AMSET (on r²SCAN's bands) predicts that orthorhombic SnSe (space group Pnma) (wavelength: 580, thickness: 500, diameter: 5, bias: 0, gap: HSE06, bands: semilocal) has a mobility of electrons in the photodiode of 155.4 cm²/(V s) and a mobility of holes in the photodiode of 64.2 cm²/(V s).
AMSET (on HSE06's bands) gives MgGe4S2 (space group P-3m1) a mobility of electrons in the photodiode of 1224.5 cm²/(V s) and a mobility of holes in the photodiode of 678.9 cm²/(V s).
AMSET (on r²SCAN's bands) gives SrLaGaSnO6 (space group P21) (wavelength: 248, thickness: 2000, diameter: 50, bias: 3, gap: HSE06, bands: semilocal, shift: 0.28) (remark: with an input set by hand) a mobility of electrons in the photodiode of 75.6 cm²/(V s) and a mobility of holes in the photodiode of 5.3 cm²/(V s).
AMSET (on r²SCAN's bands) predicts that TlMg2SbO6 (space group R-3) has a mobility of electrons in the photodiode of 167.6 cm²/(V s) and a mobility of holes in the photodiode of 4.4 cm²/(V s).